DFT results

compound & symmetry & system & method & remark & magnetic moment [μ_B/atom] \\
\hline
cubic Al1 Fe2 Mo1 & Fm-3m & - & GGA-PBE & not the ground state & 0.20 \\
corundum V2O3 & R-3c & +1.5% shear strain between [0001] and [1-100] & GGA-PBEsol & - & 0.44 \\
hexagonal Sn1 Ti1 Zn1 & P6$_{3}$/mmc & - & GGA-PBE & - & 0.28 \\
cubic O6 Pb1 Ru2 Sr1 & Fm-3m & - & GGA-PBE & doubtful & 0.36 \\
tetragonal manganese(II) selenide & I-4m2 & (110)-plane biaxial strain: +1% & HSE & - & 0.00 \\
tetragonal Cr1 Cu1 K1 N2 & P-4m2 & constrained to the KCuWN$_{2}$ lattice & GGA-PBE & - & 0.40 \\
Fe1 H2 O2 & - & atomically thin sheet, ε$_{biax}$ = -1% in plane & r²SCAN+rVV10 & - & 0.80 \\
Co1 Fe1 O4 & - & atomically thin sheet, ε$_{biax}$ = +1% in plane & GGA-PBEsol & - & 0.50 \\